Simulation summary

| Formula | Case | Theory | Remark | net growth per cycle (GPC) of Rh at 300 °C [atoms/nm²] |
|---|---|---|---|---|
| two-step thermal ALD of Rh on Rh(211) (first CpRh(CH2=CHCH=CH2), then N2H4) | doses: 10 Pa for 2 s then 100 Pa for 10 s, with 5 s purges | a mean-field microkinetic model on r²SCAN+rVV10//rev-vdW-DF2 (worse than guessing on published processes) | this model missed its lab check; every site acts as a step edge in the model; the precursor already loosens a ligand as it lands; the model has no sink for the precursor's carbon, so any that stays limits growth; the slab's lower magnetic state isn't used; self-limited growth, with solid C favoured | 0.58 |